Sc₄Rh₇Ge₆ (space group Im3̄m, cubic) / r2SCAN meta-GGA / wavenumber shift per unit pressure of the highest-lying mode: 3.0 cm-1/GPa / Grüneisen parameter of the highest-frequency mode: 1.82 / lowest Grüneisen parameter among modes from 50 cm-1 upward: 1.2 / K0: 165 GPa